First-principles data

Q: What does r2SCAN+D3(BJ) give for As on the S site (As_S) (site 3 of 3) in Mo3WS3Se5 (P3m1) (1 in 9)?
A: The energy of substitution is 1.77 eV.

Task: estimate the PBE+D3(BJ) result for Sn2S3Se(110) surface (Imm2) (15.7 Å film).
Answer: E_vac − E_VBM 5.83 eV

Task: estimate the PBE result for InBAsP (I212121).
Answer: mixing energy relative to InBAs2 and InBP2 in the P-4m2 structure 0.090 meV/atom

Q: What does PBEsol give for a neutral Sn vacancy (V_Sn) (site 1 of 3) in Sn3Si7 (Cm) (30-atom cell, Sn-rich) (remark: doubtful)?
A: The E_f is 2.57 eV.

Q: What does PBE give for the (100) surface of Hf5ZrN6 (C2/m) (14.5 Å film)?
A: The work function φ is 3.56 eV.

Q: What does MACE-MPA-0 (machine-learned potential) give for ZrHf2C3(001) surface (Immm) (4.9 Å film)?
A: The surface energy γ is 3.42 J/m^2.

Q: What does PBEsol give for CuNiFeCr (P4mm)?
A: The cell parameter a is 2.423 Å, the c lattice constant is 7.436 Å, the crystallographic density Dx is 8.754 g cm⁻³, the mean nearest-neighbour distance is 2.423 Å and the shortest interatomic distance is 2.423 Å.

Task: estimate the PBE result for neutral interstitial O (O_i) in CrB-type ZrSi (24-atom cell).
Answer: largest atomic shift in the host crystal 0.159 Å

Task: estimate the PBEsol result for a neutral S vacancy (V_S) (next to 3 W) in a sheet of MoW2S6 (27-atom cell).
Answer: calculated widest band gap in the vicinity of the Fermi level 1.307 eV and calculated E_LUMO − E_HOMO 1.307 eV

Task: estimate the LDA result for VMn (Pm-3m) (remark: doubtful: the average over energy may be far from the value at the Fermi level itself, and can even change the other way).
Answer: near-Fermi-level density of states (DOS, window half-width ≈ 0.4 eV) 0.522 states/eV per atom

Q: What does PBE0@PBE give for a sheet of WO2 (P63/mmc) (2 layers)?
A: The CBM depth below vacuum is 4.32 eV.

Q: What does PBE give for CdGeN2(11-20) surface (R3m) (6.7 Å film)?
A: The E_vac − E_VBM is 5.31 eV.